the protactinium titanium oxide Pa₂TiO₆ (C2/c) was studied in DFT (r2SCAN), where its maximum on-site magnetic moment equals 0.54 μB, its μ0M equals 0.21 T and its absolute value of the spin polarization at EF equals 100 %. the sodium tungsten oxide Na₄WO₅ (I4/m) (without spin polarization) was studied in DFT (r2SCAN), where its shear modulus equals 31 GPa and its Young's modulus of elasticity equals 79 GPa. Within hybrid DFT (HSE06), Cr(BF₄)F (C2) is found to have a lowering of the HSE06 energy gap when all spins are set parallel of 0.47 eV and a HSE06 electronic gap with all magnetic moments aligned parallel of 3.92 eV. the cesium magnesium phosphide CsMg₄P₃ (P4/mmm) was studied in an optimally tuned hybrid with spin-orbit coupling, where its calculated band gap equals 2.42 eV. Within r2SCAN disordered spins, mean field, Mn2SeS (P-6m2) (transition: Néel) is found to have a MFA antiferromagnetic ordering temperature T_N from disordered magnetic moments of 695 K. Within r2SCAN+rVV10, Cu₃TeS₃Cl (R3m) is found to have a theoretical density of 4.75 g cm⁻³, a ΔE vs. competing phases of 26 meV per atom and a cohesive energy (E_coh) of 3.50 eV atom⁻¹. the vanadium molybdenum arsenide VMoAs₂ (P6₃/mmc) was studied in DFT (r2SCAN), where its atomic volume equals 16.2 Å^3/atom. the strontium cobalt fluoride SrCoF₄ (I4₁/a) (double counting: following, kelvin: 600) was studied in PBEsol+DMFT at 600 K, where its magnetic-ion contribution to the states at the poorer edge of the DMFT gap (0 if there is no gap or a wide band sets it) equals 92 % and its mean persistent Co moment (DMFT) equals 2.9 μB. Rb2TiO3 (Cmce) was studied in an optimally tuned hybrid (PBE-based, with a spin-orbit correction), where its excess of the minimum direct energy gap over Eg as predicted by the optimally tuned hybrid equals 0.02 eV. ThSiTe (I4/mmm) was studied in r2SCAN+rVV10, where its atomic volume equals 26.6 Å^3/atom. CsAuBr2 (I4/mcm) was studied in r2SCAN+rVV10, where its enthalpy of formation equals -1.09 eV atom⁻¹. TaTeCl (P31m) was studied in hybrid DFT (HSE06), where its calculated band gap equals 0.82 eV. Within G0W0@r2SCAN, CrVO3 (R3c) (start: r²SCAN) is found to have a G0W0 quasiparticle band gap (r2SCAN starting point) of 1.48 eV, a smallest direct QP gap between same-spin bands from single-shot GW on r2SCAN of 1.50 eV, a spin splitting of the conduction band edge (r2SCAN+G0W0) of 0.00 eV and a spin splitting ΔE_VBM (G₀W₀/r²SCAN) of 0.00 eV. Within hybrid DFT (HSE06), MgBe2(PO4)2 (C2) is found to have an atomic volume of 10.8 Å^3/atom. Co₂IO₆ (P312) was studied in hybrid DFT (HSE06), where its calculated band gap equals 3.09 eV. the ruthenium iodide RuI₃ (Pmmn) was studied in r2SCAN+rVV10, where its atomic volume equals 33.1 Å^3/atom.